DFT results

Compound  Space group  Case  Functional  Remark  Result
non-crystalline In-Zn oxide of metal composition In:Zn = 1:5  -  H atom (neighbours Zn at 1.81 Å (which has 4 O), In at 2.05 Å (5 O); nearest O at 2.29 and 2.46 Å) with the most spin in its sphere at interstitial H (charge 0; as H on metal; nearest metals Zn at 1.8 Å, In at 2.0 Å, Zn at 2.8 Å, Zn at 2.9 Å and Zn at 3.0 Å)  LAK on r2SCAN geometries  a learned potential made the glass; the structure isn't a minimum in HSE06; this form is never the stable one in HSE06  isotropic ¹H HFCC 832 MHz; smallest-magnitude principal value of the ¹H hyperfine tensor 828 MHz; ¹H A-tensor principal value (middle by absolute value) 831 MHz; largest-magnitude eigenvalue of the ¹H hyperfine matrix 837 MHz
TiN(100) (clean surface)  -  reaction MoOF4 → MoOF3* + F* at a full inhibitor layer of acetic acid (bound by AcOH → C2H3O2* + ½ H2; 5.6 per nm²), less one molecule per cell,, 1.78 nm² cell  optB88-vdW//r2SCAN+rVV10  not checked against measurements  saddle-point energy relative to the isolated reactants -2.50 eV; activation energy Ea referenced to the adsorbed state 0.63 eV; transition-state energy difference between the inhibited and uninhibited surfaces (inhibited − uninhibited, each at its best site) 1.05 eV; ΔE_rxn (separated reactants → adsorbed products) -2.57 eV
β-gallium sesquioxide  C2/m  C_{O}–H_{i}, charge -1, at a 3-fold site of O, Cs symmetry, local vibrational mode: the highest of 4, mainly a stretch of C-H  r²SCAN  -  v = 0 → 1 transition wavenumber in this mode's one-dimensional anharmonic potential 3057 cm^-1; first overtone ν02 (anharmonic) 5997 cm^-1; ν_anh(0→1) with D replacing H 2262 cm^-1; ν(H)/ν(D) (anharmonic) 1.352; anharmonic frequency shift relative to the harmonic value -3.7 %
cobalt-doped tetragonal Hf0.5Zr0.5O2 (space group P42/nmc) with Co on 6.25% of its cation sites and compensating vacancies on 3.12% of its O sites  -  stress-free, one quasi-random Hf15Zr15Co2O62 cell  r2SCAN+rVV10  -  mean Born dynamical charge of Co 2.31 e; mean Born dynamical charge of Hf 5.23 e; mean Born dynamical charge of Zr 5.34 e; mean Born dynamical charge of O -2.63 e
the reaction CHCCHCCHCHO* → CHCCHCCHCO* + H* on Ru(0001)  -  -  RPBE//rev-vdW-DF2  not checked against measurements  reaction energy with each species adsorbed separately -0.44 eV
H/Ge(110) (H-capped everywhere but the reacting site)  -  band of the bend of GeH bonded to three Ge (4 modes per cell) at the reacting site after the step SiH2Cl2(g) → SiHCl2* + H* (at two bonded surface atoms (bare Ge and bare Ge)), 1.4 nm² cell  r2SCAN+rVV10  the product may have lower forms  harmonic freq. (intensity-weighted avg.) 569 cm^-1; harmonic frequency ω of the deuterated analog (D for H) 406 cm^-1
oxygen vacancy in amorphous InGaZnO4 (cooling rate 270 K/ps)  -  168-atom sample no. 8  DD-PBE0 + transition-state theory with r2SCAN prefactors  a learned potential made the glass; not checked against measurements; corrected for the glass's own relaxation  Ea of defect diffusion in charge state +2, 100–400 °C 1.27 eV; Arrhenius pre-exponential of the diffusivity as log10(D0 in cm²/s), q = +2, T = 100–400 °C -2.0
intermetallic Cu2Al3  P-3m1  0.2 at.% excess Cu  r2SCAN + transition-state theory with r2SCAN vibrations  this method missed its lab check on diffusion in compounds; a lower path may exist  activation energy for net-transport (non-tracer) diffusion of whole formula units along the c axis at 300 °C 1.52 eV; common logarithm of the c-axis net-transport diffusivity (not the tracer value) of whole formula units in cm²/s at 100 °C -21.5; common logarithm of the c-axis net-transport diffusivity (not the tracer value) of whole formula units in cm²/s at 300 °C -14.7; common logarithm of the c-axis net-transport diffusivity (not the tracer value) of whole formula units in cm²/s at 400 °C -12.8; D0,c(formula unit), net transport, not tracer 0.04 cm²/s; ΔV* of the net-transport diffusivity of whole formula units (not tracer), along c 1.12 atomic volumes
amorphous HfO2 with 6.7 OH per nm²  -  C atom (bonded to 2 H and 2 C; one of 4 alike) of intact adsorbed HexSH, coverage 0.84 per nm²  r2SCAN on r2SCAN+rVV10 geometries  one small patch, and a learned potential made the glass  ground-state Bader charge of C 0.06 e; net Bader charge of the core-ionized carbon atom, core-hole charge included -1.05 e; ΔN_Bader of the adsorbate (core-hole state minus ground state, overestimates charge transfer) 0.07; difference between the highest and lowest initial-state C 1s shifts of like atoms 0.69 eV
amorphous silicon oxycarbide with 9% C and no H (modelled as Si42C10O64)  -  reaction Si-O + H2O → Si-OH + H-O of one molecule with one Si-O bond, at one 1.67 Å bond picked for a low transition state, with the attacked Si bonded to 4 O, and the leaving O to 2 Si at an angle of 133° to the bond  r2SCAN+rVV10  barely checked against measurements; the glass is a bond-switching model; other bonds change too; probably about 0.2 eV too low, to judge by coupled cluster on molecules; includes the molecule's move from another atom, where it may react more easily  activation energy relative to the molecule's lowest-energy state next to the bond 0.69 eV
HexSH adsorbed on α-cristobalite SiO2(101) with 2.4 OSiMe3 and 2.4 OH per nm²  -  coverage 0.61 per nm², intact  r2SCAN+rVV10  not checked against measurements; one of several forms of this termination  ΔE_ads (negative means binding) -0.63 eV
gaseous GaMe2(iPr)  -  name: isopropyldimethylgallium  binary-encounter-Bethe (BEB) theory on Hartree-Fock orbitals with an ωB97M-V threshold  not checked against measurements  electron-impact total ionization cross section (TICS) at 10 eV 0.218 Å²; electron-impact total ionization cross section (TICS) at 12 eV 0.757 Å²; electron-impact total ionization cross section (TICS) at 15 eV 2.12 Å²; electron-impact total ionization cross section (TICS) at 20 eV 6.13 Å²; electron-impact total ionization cross section (TICS) at 30 eV 11.7 Å²; electron-impact total ionization cross section (TICS) at 50 eV 16.4 Å²